First-principles data

Crystal & Symmetry & System & Method & Remark & Result \\
\hline
tetragonal CaNi2Ga2 & P4/nmm, No. 129 & (100) surface plane, thickness t = 8.2 Å & rev-vdW-DF2 & - & calculated energy band gap 0.00 eV \\
monoclinic Bi3TeSe3 & P2_1/m, No. 11 & (010) surface plane, thickness t = 4.0 Å & DFT (r2SCAN) & - & calculated energy band gap 0.00 eV \\
orthorhombic RuB2 & Pmmn, No. 59 & (100) surface plane, thickness t = 5.7 Å & DFT (r2SCAN) & - & density of electronic states g(E) within roughly 0.2 eV on either side of the Fermi level 0.334 states/eV per atom \\
trigonal V2W3C2N3 & P3m1, No. 156 & - & PBEsol+DMFT & - & max. long-lived d moment (PM state) 0.057 μ_B; max. instantaneous d moment 1.710 μ_B \\
TiVAl2 & P4/mmm & (110) surface, 3.8 Å film & PBEsol+SOC & - & density of electronic states g(E) within roughly 0.2 eV on either side of the Fermi level 0.850 states/eV per atom; maximum spin magnetic moment on a single atom 0.631 μ_B; maximum absolute local orbital moment 0.009 μ_B \\
In3GaSb4 & P-4m2 & neutral Sb interstitial, 32-atom cell & optB86b-vdW & - & calculated gap between the highest occupied and lowest unoccupied levels 0.000 eV \\
hexagonal TaFeGe & P-62m, No. 189 & Al substitutional on Ge (AlGe) (next to 6 Fe and 3 Ta), doped with 16.7% aluminum & DFT (r2SCAN) & doubtful: the cells may be in different spin or electronic states, so their differences needn't come from the stated change & unit-cell parameter a 6.585 angstrom; c lattice constant 3.418 angstrom; doped-site bond distance d_avg, averaged over the 9 nearest neighbours 2.514 angstrom; volume change per atom 2.949 % \\
trigonal RbAg3Te2 & P-3m1, No. 164 & neutral Te vacancy (VTe), 36-atom simulation cell & DFT (r2SCAN) & - & calculated largest eigenvalue gap in the neighborhood of the Fermi level 1.858 eV; calculated gap between the highest occupied and lowest unoccupied levels 1.858 eV \\
tetragonal Sc6RuCo & I4/mmm, No. 139 & (100) surface plane, thickness t = 8.9 Å & DFT (PBEsol) & - & surface energy γ 1.38 J/m^2 \\
L10 AuCu & P4/mmm, No. 123 & Mo substitutional on Au (MoAu), 1 of 16 replaced & r2SCAN+rVV10 & - & density of electronic states g(E) within roughly 0.4 eV on either side of the Fermi level 0.361 states/eV per atom \\
monoclinic Ga6P5As & C2, No. 5 & - & QSGW & - & calculated energy band gap 2.08 eV \\
tetragonal Pt3CuAl2 & P4/mmm, No. 123 & Zn substitutional on Cu (ZnCu), 1 of 4 replaced & DFT-LDA & doubtful: it includes the strain energy of another functional's geometry & substitution energy E_sub -0.73 eV \\
tetragonal HfZr4N4 & I4/m, No. 87 & Ta substitutional on Hf (TaHf), 1 of 4 replaced & HSE12 & - & density of electronic states g(E) within roughly 0.4 eV on either side of the Fermi level 0.289 states/eV per atom \\
CoNi2Al2 & - & slab model of the (001) surface, ≈7-Å-thick layer with the outermost Ni substituted by Pt, indices in the ordered crystal's lattice basis & BLYP & - & workfunction 5.09 eV \\
CV2 & P-3m1 & P substituting for C, 1 in 9 & hybrid DFT (HSE06) & - & density of electronic states g(E) within roughly 0.4 eV on either side of the Fermi level 0.390 states/eV per atom \\
CaCuBi & P4/nmm & Sb substituting for Bi, 1 in 8 & r2SCAN+SOC & - & density of electronic states g(E) within roughly 0.4 eV on either side of the Fermi level 0.132 states/eV per atom \\
Pt8LiCu23 & P4/mmm & - & HISS & - & density of electronic states g(E) within roughly 0.4 eV on either side of the Fermi level 0.229 states/eV per atom \\
triclinic Ga2Al5P4As3 & P1, No. 1 & neutral interstitial H (H_i), 28-atom supercell, referenced to the pure elements & PET-OMat-S (machine-learned potential) & - & energy of formation 1.22 eV \\
rhombohedral Ag6TeO6 & R-3, No. 148 & (11-20) surface plane, thickness t = 10.3 Å & MACE-MPA-0 (machine-learned potential) & - & surface energy γ 0.49 J/m^2 \\
InSiTe3 & - & neutral Te vacancy in a sheet, 30-atom cell & DFT-LDA & doubtful & ionisation energy 5.39 eV \\
Ga2Al3N3P2 & R3m & Si substituting for P (next to 1 Al and 3 Ga), 1 in 8 & MS-PBEl & - & density of electronic states g(E) within roughly 0.4 eV on either side of the Fermi level 0.096 states/eV per atom \\
L12 Ni3Ge & - & (311) surface plane, thickness t = 6.4 Å & hybrid DFT (HSE06) & doubtful: it includes the strain energy of another functional's geometry & surface energy γ 2.14 J/m^2 \\
monoclinic MgSnSi2O6 & C2/c, No. 15 & - & DFT (PBEsol) & - & calculated largest eigenvalue gap in the neighborhood of the Fermi level 3.155 eV; calculated gap between the highest occupied and lowest unoccupied levels 3.155 eV \\
tetragonal RuPt & P4/nmm, No. 129 & Al substitutional on Pt (AlPt), 1 of 16 replaced & hybrid DFT (HSE06) & - & density of electronic states g(E) within roughly 0.4 eV on either side of the Fermi level 0.645 states/eV per atom \\
tetragonal ordered Hf0.5Zr0.5Ir3 & P4/mmm, No. 123 & W substitutional on Zr (WZr), 1 of 4 replaced & OFR2 & doubtful: it includes the strain energy of another functional's geometry & substitution energy E_sub 1.22 eV \\
monoclinic ordered NbW2.5Mo2.5 & C2/m, No. 12 & - & DFT (r2SCAN) & - & density of electronic states g(E) within roughly 0.4 eV on either side of the Fermi level 0.450 states/eV per atom \\
cubic ScHfPtPd & F-43m, No. 216 & neutral Hf vacancy (VHf), 32-atom simulation cell & r2SCAN-L & - & density of electronic states g(E) within roughly 0.4 eV on either side of the Fermi level 0.649 states/eV per atom \\
FeTi2O5 & Cmcm & (001) surface, 15.0 Å film & HISS & - & maximum spin magnetic moment on a single atom 3.561 μ_B \\
Pt4S3Te5 & P3m1 & I substituting for Te (site 2 of 5), 1 in 20 & r2SCAN+D3(BJ) & - & unit-cell parameter a 3.866 angstrom; doped-site bond distance d_avg, averaged over the 3 nearest neighbours 2.813 angstrom; volume change per atom 2.089 % \\
BaAuIn2Ge & Fmm2 & - & DFT (r2SCAN) & - & volume 26.0 Å³/atom \\
enargite-type Cu3SbS4 & - & Si substitutional on S (SiS) (site 3 of 3), 1 of 16 replaced & SevenNet-l3i5 (machine-learned potential) & - & substitution energy E_sub 0.97 eV \\
CdZn4S3Te2 & Imm2 & - & DFT (PBEsol) & - & softest optical mode frequency at q = 0 (negative if unstable) 35.78 cm-1 \\